NiAl (space group Pm-3m), Ti-O pair (Ti on Al's site and O off-centre on a vacant Ni site), CsCl type structure, 108-site supercell, 3.24 Å apart, on lattice sites 2.48 Å apart, sharing no host neighbours, O beside 4 Al and 1 Ni; DFT-r2SCAN; shortest O-Al distance: 1.97 Å; displacement of O off the lattice site: 1.16 Å